Simulation summary

H-covered Si(001)-2×1, neutral Te atom on Si's site, 2.36 nm² cell by r2SCAN+rVV10 (remark: this method missed its lab check) -> segregation energy to the first (top) atomic layer from the 9th (negative = energetically favored) -0.86 eV, segregation energy from the ninth to the second atomic layer, negative if favourable -0.40 eV, ΔE(9→3) between dimer rows, negative when favorable -0.03 eV, layer-9-to-layer-4 segregation energy, inter-row position, negative values favour segregation -0.09 eV, E_seg(9→4), site below a dimer row, negative = favourable 0.21 eV, ΔE_seg (L9 → L6), <0 favourable 0.01 eV
scandium trialuminide [Pm-3m, #221], freestanding 1.02-nm-thick (100)-oriented thin film, 5-atomic-layer slab, Al termination on both surfaces, ordered F overlayer adsorbed on the upper one at a coverage of 6 atoms/nm² by r²SCAN -> relaxed interlayer distance between layers 1 and 2 from the top 2.010 Å, relaxed interlayer distance between layers 2 and 3 from the top 2.041 Å, relaxed interlayer distance between layers 3 and 4 from the top 2.053 Å
gaseous Mo(cod)(CO)3, name: tricarbonyl(1,5-cyclooctadiene)molybdenum by binary-encounter-Bethe (BEB) theory on Hartree-Fock orbitals with an ωB97M-V threshold (remark: not checked against measurements; Hartree-Fock's electronic state may differ from DFT's) -> total electron-impact ionization cross section Q_ion(8 eV) 0.273 Å², total electron-impact ionization cross section Q_ion(10 eV) 1.48 Å², total electron-impact ionization cross section Q_ion(12 eV) 2.89 Å², total electron-impact ionization cross section Q_ion(15 eV) 5.28 Å², total electron-impact ionization cross section Q_ion(20 eV) 11.0 Å², total electron-impact ionization cross section Q_ion(30 eV) 20.8 Å²
a-InGaZnO (In:Ga:Zn = 2:1:2), Zn atom (bonded to 4 O at 1.95 to 2.12 Å), melt-quench model no. 4, without defects by LAK on r2SCAN geometries (remark: such values missed their lab check; a learned potential made the glass) -> ⁶⁷Zn NQCC (C_Q) 21.6 MHz
gaseous Sb(OiPr)3 by PBE0-D3(BJ) -> dipole moment μ 1.36 D, HOMO energy level -7.31 eV, computed energy difference between the LUMO and the HOMO 6.68 eV, ZPE 772.2 kJ mol⁻¹, S°_298 579 J/(mol K), harmonic IR peak position of the most intense band 994 cm^-1
gas-phase reaction InMe2(iPr) → InHMe2 + propene by r2SCAN-D4//PBE0-D3(BJ) (remark: not checked against measurements) -> reaction enthalpy change, ΔH_rxn (298 K) 81.4 kJ mol⁻¹
amorphous SiO2 with 4.1 OH groups/nm², Al atom (bonded to 3 C, and to O of the surface) of intact adsorbed AlMe3, adsorbed at an areal density of 0.69/nm² by PBEsol ΔSCF on r2SCAN+rVV10 geometries (remark: its lab check passed, but had no case like this; one small patch, and a learned potential made the glass; the surface is metastable, as it has a lower form; its calibration, in a metal, may not carry over; at best metastable, as a reacted form is lower) -> aluminum 2p3/2 ionisation energy referred to the adsorbate-free surface's vacuum level after calibration against a single measured line 77.61 eV
the reaction Rh(C2H4)2(Cp)* + O* → Rh(cyclo[CCHCHCHCH])(C2H4)2* + OH* on Rh(111) precovered with 5.1 O per nm², 1.57 nm² cell by RPBE//rev-vdW-DF2 (remark: the clean surface's cell may differ in width) -> E_TS(covered) − E_TS(clean), both relative to the gas phase 0.20 eV